DFT results

compound	symmetry	case	method	remark	electron work function [eV]
ZnAgMgSr	R3m	(11-20) surface, t_film = 9.3 Å	PBEsol	-	3.39
AgAuPdSn	F-43m	(110) surface, 18.4 Å film	HSE06	-	4.50
clinocervantite (diantimony tetroxide)	-	(001) surface, t_film = 3.9 Å	PBEsol	doubtful	6.09
IrRu	P-6m2	(11-20) surface, t_film = 5.4 Å	HSE12s	-	4.73
Nb2CSSe	P3m1	2D sheet, 3 layers thick	r²SCAN+rVV10	doubtful	5.17
Cu2NiMo	P4mm	(110) surface, t_film = 5.5 Å	PBEsol	-	4.56
Ga2IrZr	Cmcm	(010) surface, t_film = 9.7 Å	r²SCAN+rVV10	-	3.96
Pd2La3Si2N3	I4/mmm	(100) surface, t_film = 3.9 Å	PBEsol	-	2.67